When Co grain-boundary diffusion in fcc Cu along the Σ5 (210)[001] symmetric tilt boundary is calculated with RPBE (remark: the same calculation in r2SCAN missed its lab check), the Co_Cu–V_Cu pair migration barrier along [001] is 0.33 eV, the Co_Cu–V_Cu pair migration barrier along [1-20] is 0.33 eV, the diffusion barrier of the Co interstitial or interstitialcy along [001] is 0.51 eV and the diffusion barrier of the Co interstitial or interstitialcy along [1-20] is 0.75 eV.